First-principles data

With WC, we obtain for K6PbGeSe6 in Cm, monoclinic an E_mix (ref. K3GeSe3 and K3PbSe3, both C2/m) of -2.432 meV per atom.